When SrZn2O3 (Immm) is calculated with r2SCAN, the net magnetization is 0.00 μB per atom.